Si3Ge (P-4m2) with Te on 2.08% of the Ge sites (2.5×10²⁰ cm⁻³) (ordered alloy, periodic array of neutral dopants, at the undoped r2SCAN lattice) was studied in DFT (r2SCAN) (remark: the same calculation in HSE06 missed its lab check), where its change from spin-orbit coupling in the optical effective mass (undoped host with as many electrons in rigid bands) equals 0.0 %. adsorbed CHNH on Co/Si-terminated CoSi(100) was studied in rev-vdW-DF2, where its net Bader charge on the adsorbate equals -0.66 e, its work function change on adsorption (one adsorbate per 1.17 nm²) equals -0.53 eV and its highest harmonic wavenumber of the adsorbate equals 3366 cm-1.